Calculated properties

r²SCAN run on Ir2Al3 in P-3m1, (10-10) surface finished: surface energy = 1.76 J/m2
r2SCAN+rVV10 run on tetragonal Cu₁₆Mg₈RhGe₇Te₃₂ in I4̄2m, no. 121, (001) slab finished: surface energy = 0.56 J/m2
PBEsol run on tetragonal intermetallic Zr₄TaAl₃ in I4/mcm, no. 140, (411) slab finished: surface energy = 1.99 J/m2
r²SCAN run on monoclinic barium lead chromium sulfide Ba₁₇PbCr₁₂S₃₆ in C2, no. 5, (100) slab finished: surface energy = 0.68 J/m2
r²SCAN run on orthorhombic lanthanum platinum silicide LaPtSi₂ in Cmcm, no. 63, (101) slab finished: surface energy = 1.33 J/m2
r²SCAN run on K2WO4 in C2/m, (001) surface finished: surface energy = 0.26 J/m2
r²SCAN run on orthorhombic hafnium zinc nitride Hf₃ZnN in Cmcm, no. 63, (010) slab finished: surface energy = 2.21 J/m2
r²SCAN run on tetragonal intermetallic Cu₁₅CdGa₄ in P4/mmm, no. 123, (115) slab finished: surface energy = 1.23 J/m2
r²SCAN run on monoclinic lithium lanthanum oxide LiLaO₂ in P2₁/c, no. 14, (110) slab finished: surface energy = 0.83 J/m2
r²SCAN run on tetragonal intermetallic Sc₂In₃ in P4/m, no. 83, (210) slab finished: surface energy = 1.01 J/m2
r²SCAN run on rhombohedral intermetallic Mg₂PtCu₃ in R3̄m, no. 166, (011̄2) slab finished: surface energy = 1.50 J/m2
r²SCAN run on ullmannite-type PdSbS in P2₁3, no. 198, (100) slab finished: surface energy = 0.49 J/m2